HSE predicts that a sulfur–vacancy defect pair (S$_\text{N}$–V$_\text{Al}$) in wurtzite AlN (P6$_3$mc, No. 186) (charge +1, spin 3/2, about Cs symmetry, nucleus: Al with 4 N at 1.88 to 1.90 Å, 1.9 Å from the atom with the most spin, mean of 2 alike) (remark: the ground state is unsure; the isotropic part lacks core polarization) has an isotropic ²⁷Al hyperfine coupling a of -8.39 MHz and an axial ²⁷Al hyperfine coupling b (A∥ = a + 2b) of 0.39 MHz.
DD-PBE0 on HSE06 geometries predicts that a hafnium–vacancy defect pair (Hf$_\text{Al}$–V$_\text{Al}$) in corundum (Al$_2$O$_3$) (charge -1, spin 1/2, about C1 symmetry, nucleus: Al with 6 O at 1.83 to 1.96 Å, 1.87 Å from the atom with the most spin) (remark: the isotropic part lacks core polarization) has an isotropic ²⁷Al hyperfine coupling a of -24.7 MHz and an axial ²⁷Al hyperfine coupling b (A∥ = a + 2b) of 1.30 MHz.
PBEsol on HSE06 geometries gives an aluminum–tantalum defect pair (Al$_\text{Zr}$–Ta$_\text{Hf}$) in ZrHfO$_4$ (Pc, No. 7) (polar orthorhombic phase, Hf and Zr in alternate (001) planes, charge -1, spin 1/2, about C1 symmetry, nucleus: Al with 5 O at 1.82 to 2.06 Å, part of the defect, 3.86 Å from the atom with the most spin) (remark: the isotropic part lacks core polarization) an isotropic ²⁷Al hyperfine coupling a of 0.03 MHz and an axial ²⁷Al hyperfine coupling b (A∥ = a + 2b) of 0.26 MHz.